When LiH$_{3}$SO (space group C2/m, No. 12) is calculated with LDA (remark: doubtful: it includes the strain energy of another functional's geometry), the excess enthalpy over a mechanical mixture of C2/m LiH$_{3}$O$_{2}$ and C2/m LiH$_{3}$S$_{2}$ is 73.49 meV atom⁻¹.